[RPA@r²SCAN] Sr4TeSeH4 (space group P2/m): ΔH_mix relative to Sr2TeH2 (I4/mmm) and Sr2SeH2 (I4/mmm) = 13.09 meV atom⁻¹